Formula; Space group; System; Functional; Result
CuPt-ordered GaAlAs2; R3m; +1.5% uniaxial strain along [0001], other dimensions held; GGA-PBEsol; "avg. NN distance r_NN 2.471 angstrom; shortest center-to-vertex distance in the As coordination polyhedron 2.468 angstrom; longest center-to-vertex distance in the As coordination polyhedron 2.489 angstrom"
Ga2NAs; P3m1; fixed Ga2NP cell; r2SCAN meta-GGA; "avg. NN distance r_NN 2.079 angstrom; ⟨d_NN⟩ (As site, 4-fold coordination) 2.307 angstrom"
CdZn11; Pmm2; +1% (100) biaxial strain, out-of-plane dimension fixed; GGA-PBE; "avg. NN distance r_NN 2.768 angstrom; shortest center-to-vertex distance in the Cd coordination polyhedron 2.792 angstrom; longest center-to-vertex distance in the Cd coordination polyhedron 3.013 angstrom"
PtNiCu3; P3m1; fixed PtNiAl3 cell; GGA-PBEsol; "avg. NN distance r_NN 2.460 angstrom; average distance from the Cu site to its first coordination shell 2.681 angstrom"
PtNiGeSi; Pmn21; [010] axis strained by +3%, remaining dimensions unchanged; GGA-PBE; "avg. NN distance r_NN 2.441 angstrom; shortest center-to-vertex distance in the Ni coordination polyhedron 2.397 angstrom; longest center-to-vertex distance in the Ni coordination polyhedron 3.177 angstrom"
AuBiS2; P3m1; fixed AuBiSe2 cell; GGA-PBEsol; avg. NN distance r_NN 2.615 angstrom
Zr2GeO6; Immm; fixed Zr2HfO6 cell; GGA-PBEsol; "avg. NN distance r_NN 2.147 angstrom; ⟨d_NN⟩ (Ge site, 8-fold coordination) 2.138 angstrom"
rutile SnO2; P42/mnm; +3.6% shear strain between [001] and [100]; GGA-PBEsol; "avg. NN distance r_NN 2.059 angstrom; shortest center-to-vertex distance in the Sn coordination polyhedron 2.059 angstrom; longest center-to-vertex distance in the Sn coordination polyhedron 2.087 angstrom"
Nb2S3Se; -; sheet, +4.8% biaxial strain in its plane; GGA-PBEsol; "avg. NN distance r_NN 2.513 angstrom; distance between the outermost atomic planes 3.176 angstrom; shortest center-to-vertex distance in the Se coordination polyhedron 2.648 angstrom; longest center-to-vertex distance in the Se coordination polyhedron 2.652 angstrom"
FeCoMnNi; Pmmm; on the lattice of FeCoPtNi; GGA-PBEsol; "avg. NN distance r_NN 2.543 angstrom; ⟨d_NN⟩ (Mn site, 12-fold coordination) 2.564 angstrom"
Ga3PAs2; P63mc; +1.6% (10-10) biaxial strain, out-of-plane dimension fixed; GGA-PBEsol; "avg. NN distance r_NN 2.423 angstrom; shortest center-to-vertex distance in the P coordination polyhedron 2.398 angstrom; longest center-to-vertex distance in the P coordination polyhedron 2.421 angstrom"
Na2CuBr3; P-3m1; fixed Ag2CuBr3 cell; GGA-PBEsol; "avg. NN distance r_NN 2.738 angstrom; ⟨d_NN⟩ (Na site, 6-fold coordination) 2.851 angstrom"
Co2Ag3Cu; P2/m; under +1.5% shear between [100] and [010]; GGA-PBEsol; "avg. NN distance r_NN 2.562 angstrom; shortest center-to-vertex distance in the Ag coordination polyhedron 2.617 angstrom; longest center-to-vertex distance in the Ag coordination polyhedron 2.845 angstrom"
MoReSe4; -; two-dimensional structure, ε_biax = -1.5% in plane; GGA-PBEsol; "avg. NN distance r_NN 2.502 angstrom; distance between the outermost atomic planes 3.630 angstrom; shortest center-to-vertex distance in the Se coordination polyhedron 2.486 angstrom; longest center-to-vertex distance in the Se coordination polyhedron 2.565 angstrom"
ZrTi3N4; Pm-3m; +2% uniaxial strain along [001], other dimensions held; GGA-PBEsol; "avg. NN distance r_NN 2.158 angstrom; shortest center-to-vertex distance in the Ti coordination polyhedron 2.158 angstrom; longest center-to-vertex distance in the Ti coordination polyhedron 2.201 angstrom"
MnCdTe2; R3m; fixed MnHgTe2 cell; GGA-PBEsol; "avg. NN distance r_NN 2.721 angstrom; ⟨d_NN⟩ (Cd site, 4-fold coordination) 2.804 angstrom"
LaTaO4; P2/c; fixed YTaO4 cell; GGA-PBE; "avg. NN distance r_NN 1.971 angstrom; ⟨d_NN⟩ (La site, 8-fold coordination) 2.412 angstrom"
Tl3AsSe3; R3m; +2% (10-10) biaxial strain, out-of-plane dimension fixed; GGA-PBE; "avg. NN distance r_NN 2.750 angstrom; shortest center-to-vertex distance in the Se coordination polyhedron 2.431 angstrom; longest center-to-vertex distance in the Se coordination polyhedron 2.434 angstrom"
ZrTi2NiSi4; Pm; under +1.5% shear between [100] and [010]; GGA-PBE; "avg. NN distance r_NN 2.463 angstrom; shortest center-to-vertex distance in the Si coordination polyhedron 2.344 angstrom; longest center-to-vertex distance in the Si coordination polyhedron 2.921 angstrom"
Pt4Au3; R3m; [0001] axis strained by +3%, remaining dimensions unchanged; DFT-LDA; "avg. NN distance r_NN 2.787 angstrom; shortest center-to-vertex distance in the Pt coordination polyhedron 2.787 angstrom; longest center-to-vertex distance in the Pt coordination polyhedron 2.899 angstrom"
Co4GeSi3; R3; [0001] axis strained by +1.5%, remaining dimensions unchanged; GGA-PBEsol; "avg. NN distance r_NN 2.324 angstrom; shortest center-to-vertex distance in the Ge coordination polyhedron 2.374 angstrom; longest center-to-vertex distance in the Ge coordination polyhedron 2.771 angstrom"
MnNiPI; P3m1; fixed MnZnPI cell; GGA-PBE; "avg. NN distance r_NN 2.437 angstrom; ⟨d_NN⟩ (Ni site, 4-fold coordination) 2.312 angstrom"
TiNb4CN4; C2/m; +3% uniaxial strain along [100], other dimensions held; r2SCAN meta-GGA; "avg. NN distance r_NN 2.172 angstrom; shortest center-to-vertex distance in the N coordination polyhedron 2.148 angstrom; longest center-to-vertex distance in the N coordination polyhedron 2.294 angstrom"
K2CdSe2O6; R-3m; +1% (0001) biaxial strain, out-of-plane dimension fixed; GGA-PBE; "avg. NN distance r_NN 2.001 angstrom; shortest center-to-vertex distance in the O coordination polyhedron 1.732 angstrom; longest center-to-vertex distance in the O coordination polyhedron 1.732 angstrom"
AlTiNbO6; P42nm; [110] axis strained by +3%, remaining dimensions unchanged; GGA-PBEsol; "avg. NN distance r_NN 1.935 angstrom; shortest center-to-vertex distance in the O coordination polyhedron 1.892 angstrom; longest center-to-vertex distance in the O coordination polyhedron 2.047 angstrom"
FePt2Li; P4/mmm; fixed FePt2Ni cell; GGA-PBEsol; "avg. NN distance r_NN 2.632 angstrom; ⟨d_NN⟩ (Li site, 12-fold coordination) 2.653 angstrom"
Al2Cu; C2/m; +1% (001) biaxial strain, out-of-plane dimension fixed; r2SCAN meta-GGA; "avg. NN distance r_NN 2.627 angstrom; shortest center-to-vertex distance in the Al coordination polyhedron 2.615 angstrom; longest center-to-vertex distance in the Al coordination polyhedron 2.875 angstrom"
InAlAsSb; R3m; under +6.75% shear between [0001] and [11-20]; GGA-PBEsol; "avg. NN distance r_NN 2.602 angstrom; shortest center-to-vertex distance in the Al coordination polyhedron 2.556 angstrom; longest center-to-vertex distance in the Al coordination polyhedron 2.660 angstrom"
InGa3O6; Cm; +2% (010) biaxial strain, out-of-plane dimension fixed; GGA-PBEsol; "avg. NN distance r_NN 1.906 angstrom; shortest center-to-vertex distance in the In coordination polyhedron 2.121 angstrom; longest center-to-vertex distance in the In coordination polyhedron 2.227 angstrom"
TaWMoN3; R3; +1.5% (0001) biaxial strain, out-of-plane dimension fixed; GGA-PBE; "avg. NN distance r_NN 2.216 angstrom; shortest center-to-vertex distance in the N coordination polyhedron 2.211 angstrom; longest center-to-vertex distance in the N coordination polyhedron 2.236 angstrom"
Hf4SSe6Te; Pm; +2.4% (001) biaxial strain, out-of-plane dimension fixed; PBE+D3(BJ); "avg. NN distance r_NN 2.664 angstrom; shortest center-to-vertex distance in the S coordination polyhedron 2.556 angstrom; longest center-to-vertex distance in the S coordination polyhedron 2.562 angstrom"
Co3O4; Fd-3m; under +3.6% shear between [001] and [110]; GGA-PBE; "avg. NN distance r_NN 1.924 angstrom; shortest center-to-vertex distance in the Co coordination polyhedron 1.921 angstrom; longest center-to-vertex distance in the Co coordination polyhedron 1.940 angstrom"